Calculated properties

| crystal | space group | expt. | functional | remark | result |
|---|---|---|---|---|---|
| alpha-EuB2O4 | - | - | r2SCAN meta-GGA | - | gap slope with pressure 31.2 meV/GPa; computed gap slope with log volume -1.92 eV; computed least direct gap slope with log volume -1.92 eV; log moment slope with log volume 0.00; hydrostatic bulk modulus 61.5 GPa |
| V4O5F7 | P1 | - | r²SCAN+U | - | gap slope with pressure 9.8 meV/GPa; computed gap slope with log volume -0.26 eV; computed least direct gap slope with log volume -0.31 eV; log moment slope with log volume 0.06; hydrostatic bulk modulus 26.4 GPa |
| OsSe2Br12 | #12 | - | r²SCAN+rVV10 | - | gap slope with pressure -28.0 meV/GPa; computed gap slope with log volume 0.34 eV; computed least direct gap slope with log volume 0.44 eV; log moment slope with log volume 0.18; hydrostatic bulk modulus 12.3 GPa |
| KAlF4 | #123 | - | r2SCAN meta-GGA | - | gap slope with pressure 80.8 meV/GPa; computed gap slope with log volume -5.24 eV; computed least direct gap slope with log volume -5.77 eV; hydrostatic bulk modulus 64.9 GPa |
| C7H5NO5Pb | #14 | - | r²SCAN+rVV10 | - | gap slope with pressure -125 meV/GPa; computed gap slope with log volume 3.28 eV; computed least direct gap slope with log volume 3.03 eV; hydrostatic bulk modulus 26.3 GPa |
| C10H9NO4 | #2 | - | r²SCAN+rVV10 | - | gap slope with pressure -131 meV/GPa; computed gap slope with log volume 1.77 eV; computed least direct gap slope with log volume 1.61 eV; hydrostatic bulk modulus 13.4 GPa |
| phenacite-type Li2WO4 | - | - | r2SCAN meta-GGA | - | gap slope with pressure -10.6 meV/GPa; computed gap slope with log volume 0.49 eV; computed least direct gap slope with log volume 0.48 eV; hydrostatic bulk modulus 46.5 GPa |
| C12H10Br2CdN4S2 | #15 | - | r²SCAN+rVV10 | - | gap slope with pressure 44.6 meV/GPa; computed gap slope with log volume -0.85 eV; computed least direct gap slope with log volume -1.02 eV; hydrostatic bulk modulus 19.0 GPa |
| CeAgBiS4 | Imma | - | r²SCAN+rVV10 | - | gap slope with pressure 0.2 meV/GPa; computed gap slope with log volume -0.01 eV; computed least direct gap slope with log volume -0.09 eV; hydrostatic bulk modulus 59.6 GPa |
| Er2O2S | #164 | - | r2SCAN meta-GGA | 4f levels left out | gap slope with pressure 17.1 meV/GPa; computed gap slope with log volume -2.34 eV; computed least direct gap slope with log volume -3.42 eV; hydrostatic bulk modulus 137 GPa |
| Ca2VF8 | #12 | - | r²SCAN+U | - | gap slope with pressure -6.1 meV/GPa; computed gap slope with log volume 0.46 eV; computed least direct gap slope with log volume 0.44 eV; log moment slope with log volume 0.08; hydrostatic bulk modulus 74.8 GPa |
| hexagonal BaTiO3 | - | BaTiO3 (P4mm): bulk modulus = 162 GPa | r2SCAN meta-GGA | - | gap slope with pressure 8.4 meV/GPa; computed gap slope with log volume -1.30 eV; computed least direct gap slope with log volume -1.30 eV; hydrostatic bulk modulus 155 GPa |